We ran a calculation of effective masses (r2SCAN on HSE06's structure, without spin-orbit coupling) on BiAsO3 [P213, #198] and found that its magnitude of the exchange splitting of the conduction band edge is 0.00 eV, its energy separation to the next conduction band at the CBM is 0.12 eV, its smallest energy separation to the next band among states near the valence band maximum is 0.00 eV, its m_h* along the lightest direction is 6.84 mₑ, its largest principal effective mass of holes is 6.84 mₑ and its depth of the highest opposite-spin valence state below the valence band maximum is 0.00 eV.

We ran a calculation of effective masses (r2SCAN on HSE06's structure, without spin-orbit coupling) on magnesium selenate [Cmcm, #63] and found that its magnitude of the exchange splitting of the conduction band edge is 0.00 eV, its energy separation to the next conduction band at the CBM is 1.46 eV, its smallest energy separation to the next band among states near the valence band maximum is 0.16 eV, its m_h* along the lightest direction is 1.29 mₑ, its largest principal effective mass of holes is 8.49 mₑ and its depth of the highest opposite-spin valence state below the valence band maximum is 0.00 eV.